Calculated properties

As2O3 (Fdd2), sheet, 1 layer; r²SCAN+D3(BJ); ionisation energy: 6.29 eV
BaSrO2 (R-3m), (11-20) surface, 5.7 Å film; PBE; ionisation energy: 2.62 eV